First-principles data

Compound & Case & Theory & Remark & Result \\
\hline
α-cristobalite SiO$_2$(101) surface with 4.9 single silanols/nm² & etch step (*O)3Si(OCH3) + HF(g) → (*O)3SiF + CH3OH(g) (HF replacing OCH3), 1.63 nm² supercell & HSE06-D3(BJ)//r²SCAN+rVV10 & - & E$_{LUMO}$ of the reacted slab (E$_{vac}$ = 0, any gas product removed) -1.41 eV \\
otherwise H-passivated Si(001)-(2 × 1) surface & reaction SnH2* → Sn* + H2(g) (elimination from an adsorbed fragment; the group's H leaves with one of its own H atoms) bridging neighbouring atoms of two dimers in one row (Si and Si), 2.36 nm² surface cell & HSE06-D3(BJ)//r²SCAN+rVV10 & its k-points omit Γ, so the gap may be too wide & post-reaction slab LUMO (vs. vacuum, any volatile product removed) -3.51 eV \\
(100) surface of Si$_{0.5}$Ge$_{0.5}$ whose dimers each carry OH on silicon and H on germanium, on alternate sides of the row & etch step (*Ge)(*GeH)(*Si)Si(OH) + HF(g) + HF(g) → (*GeH)(*Si)SiF(OH) + *GeH + HF(g) (HF breaking the Si-Ge back bond, with a second HF as the proton's relay), reacting Si initially bonded to O (1.66 Å), Si (2.36 Å), Ge (2.39 Å) and Ge (2.47 Å), breaking the 2.39 Å bond, cell area 1.22 nm² & HSE06-D3(BJ)//r²SCAN+rVV10 & its k-points omit Γ, so the gap may be too wide; one random arrangement of the alloy & E$_{LUMO}$ of the reacted slab (E$_{vac}$ = 0, any gas product removed) -3.12 eV \\
slab of Ge(110) whose top-layer atoms are each capped with one H & etch step (*Ge)(*GeH)2GeH + HF(g) + HF(g) → (*Ge)(*GeH)2GeF + HF(g) + H2(g) (HF replacing H, with a second HF as the proton's relay), 1.36 nm² supercell & r²SCAN+rVV10 & its k-points omit Γ, so the gap may be too wide & E$_{LUMO}$ of the reacted slab (E$_{vac}$ = 0, any gas product removed) -3.05 eV \\